Simulation summary

| compound | system | method | remark | result |
|---|---|---|---|---|
| reaction Ru(acac)(CO)* → Ru(CO)* + acac* on Al-terminated RuAl(100) | acac: acetylacetonate | harmonic transition-state theory on r2SCAN+rVV10//rev-vdW-DF2 | the same calculation in rev-vdW-DF2 missed its lab check on barriers | log10 of the rate constant of the forward reaction in s⁻¹ at 200 °C 4.6; log10 of the rate constant of the forward reaction in s⁻¹ at 300 °C 6.3; log10 of the rate constant of the forward reaction in s⁻¹ at 400 °C 7.6; log10 kb (s⁻¹ per site, unit coverages) at 300 °C 13.1 |
| gaseous TaHCl4 | name: tetrachlorohydridotantalum | ωB97X-D3(BJ) | - | ZPVE 0.358 eV; harmonic wavenumber of the lowest-frequency vibration 89 cm⁻¹; highest harmonic vibrational frequency 2021 cm⁻¹ |
| EtCOOH adsorbed on amorphous Al2O3 with 7.2 OH per nm² | coverage 0.90 per nm², intact | HSE06-D3//r2SCAN+rVV10 | not checked against measurements; one small patch, and a learned potential made the glass; the surface is metastable, as it has a lower form | adsorption energy E_ads (negative = exothermic) -1.41 eV |
| H2S adsorbed on bare Re(0001) | coverage 0.95 per nm², intact | r2SCAN+rVV10 | this method missed its lab check; at best metastable, as a reacted form is lower in r2SCAN+rVV10 | adsorption energy E_ads (negative = exothermic) -1.27 eV |
| the reaction hfac* + O* → CF3C(O)CC(CF3)O* + OH* on Rh(111) | hfac: hexafluoroacetylacetonate | optB88-vdW//rev-vdW-DF2 | the same calculation in rev-vdW-DF2 missed its lab check | ETS − EIS, with the reactants adsorbed separately as the initial state 1.42 eV |
| clean Si0.5Ge0.5(001)-2×1, strained to the lattice of Si (−2.0%) | reaction AsH3(g) → AsH2* + H* (dissociative adsorption; AsH2 goes to the Ge atom and H to the Si atom) at the two atoms of one dimer (bare Si and bare Ge), 2.36 nm² cell | transition-state theory on r2SCAN+rVV10 | this method missed its lab check on barriers; a higher saddle may lie on the way; one random arrangement of the alloy; the adsorbed state is at another site | log10 of the rate constant in s⁻¹ from the adsorbed state at 400 °C 4.9; log10 of the rate constant in s⁻¹ from the adsorbed state at 600 °C 6.8; log10 of the rate constant in s⁻¹ from the adsorbed state at 800 °C 8.0; log10 of the rate constant in s⁻¹ from the adsorbed state at 1000 °C 8.9 |
| NEt3 adsorbed on Ru(0001), with a quarter layer of O in hcp hollows (2×2) | coverage 0.99 per nm², intact | r2SCAN+rVV10 | - | substrate deformation energy E_def,sub 0.02 eV; adsorbate distortion energy 0.25 eV; adsorbate-slab interaction energy, excluding deformation energies -1.49 eV; non-local van der Waals contribution to the adsorption energy -0.65 eV |
| InGaZnO4 (amorphous, low density, 5.24 g/cm³) | Zn atom (bonded to 5 O at 1.97 to 2.16 Å), defect-free, quenched sample 2 | LAK on r2SCAN geometries | such values missed their lab check; a learned potential made the glass; the sign means little, as η is near 1 | ⁶⁷Zn quadrupole coupling C_Q (eQV_zz/h) 19.3 MHz |
| amorphous SiO2 surface with an OH density of 4.1 nm⁻² | reaction O-H* + (O)2SiHCl* → (O)3SiH* + HCl (later ligand exchange; following O-H* + SiHCl3 → O-SiHCl2* + HCl and then O-H* + O-SiHCl2* → (O)2SiHCl* + HCl; the grafted Si is bonded to two O of the surface), 1.45 nm² cell | ωB97M-V//r2SCAN+rVV10 | not checked against measurements; may be largely strain; one patch of a glass that a learned potential made | energy of reaction to the separated products 1.92 eV; energy of reaction to the adsorbed products (desorption not included) 1.72 eV; desorption energy of the gaseous product 0.19 eV |
| amorphous indium gallium oxide with an atomic In:Ga ratio of 1:1 | O atom (neighbours Ga at 1.86 Å (which has 5 O), Ga at 1.88 Å (6 O), In at 2.07 Å (4 O); 3.52 Å from the defect) at an O vacancy (charge 0; the missing O was bonded to 1 In and 3 Ga; nearest metals In at 1.5 Å, Ga at 1.6 Å, Ga at 2.7 Å, Ga at 2.7 Å and Ga at 3.1 Å), 1 eV broadening, energy scale calibrated to ZnO's measured peak | r2SCAN with a full core hole | not checked against measurements; a learned potential made the glass; includes a lasting rearrangement of the glass | O K-edge absorption cross section at the 1st of 4 peaks 0.92 Mb; O K-edge absorption cross section at the 2nd of 4 peaks 0.91 Mb; O K-edge NEXAFS cross section at the 3rd of 4 maxima 0.75 Mb; maximum cross-section of the 4th of 4 peaks in the O K-edge absorption spectrum 0.71 Mb |
| Mo cluster of 4 atoms on β-Si3N4(10-10) carrying 4.5 NH2/nm² and 4.5 NH/nm² | lowest form found, unreacted with the surface | DFT-PBEsol | the same calculation in r2SCAN+rVV10 missed its lab check; may include a change of the surface itself; rests on an intact structure that is metastable against reacting with the surface | −E_form per atom of the adsorbed cluster, relative to isolated adatoms (positive = stable) 3.32 eV; E_detach (one atom to an isolated adatom) 4.84 eV; ΔE per atom relative to bulk metal 3.11 eV; average binding energy per atom of the supported cluster, free-atom reference (positive = bound) 4.01 eV; energy to split into supported clusters of 2 and 2 atoms 3.27 eV |
| gas-phase insertion WH2Cp2 + SiH2 → WH(SiH3)Cp2 | - | ωB97X-D3(BJ) | - | Δ‡S at 298 K and 1 bar (singlet PES, referenced to separated reactants) -160.9 J/(mol K); ZPVE term in the enthalpy barrier for the singlet channel with respect to infinitely separated reactants 10.1 kJ mol⁻¹ |